First-principles data

Formula	Symmetry	Method	Effective mass of electrons [m_0]
KLaSn2O6	No. 44	r²SCAN+D3(BJ)	0.38
Tl2ZnGeS4	No. 121	GGA-PBEsol	0.32